With PBEsol ΔSCF on r²SCAN+rVV10 geometries, we obtain for a C atom (in C4H10AlO; bonded to 3 H and Al) of reacted AlMe2(OiPr) (split into C4H10AlO (on Ge and Si) and CH3 (on Si)) on clean Si0.5Ge0.5(100)-p(2×2) with buckled dimers (adsorbed at a surface density of 0.82 × 10¹⁴ per cm²) (remark: its lab check passed, but had no case like this; one random arrangement of the alloy; other products may be lower) a C 1s core ionization energy (relative to the vacuum level of the surface with no adsorbate, calibrated using one experimental peak) of 288.84 eV.
Calculations on a C atom (bonded to 3 H and N; one of 6 alike) of intact adsorbed ZrCp(NMe2)3 on dried amorphous SiO2, with strained, exposed Si and 1.4 free OH per nm² (coverage 0.69 per nm²) with HSE06 ΔSCF on r²SCAN+rVV10 geometries (remark: its lab check passed, but had no case like this; one small patch, and a learned potential made the glass; the surface is metastable, as it has a lower form; partly dissociated, with a bond stretched by over 18%; at best metastable, as a reacted form is lower) yield a C 1s core ionization energy (relative to the vacuum level of the surface with no adsorbate, calibrated using one experimental peak) of 291.74 eV.